* K4AgAlSn2 (C2/m): PBEsol average K-site bond length (15 nearest neighbors) 3.913 Å